crystal	space group	theory	result
Ge4SSeTe2	R3m	r²SCAN	formation energy -0.08 eV per atom
CaPdAl6	P4/mmm	vdW-DF-cx	volume 19.2 Å³ per atom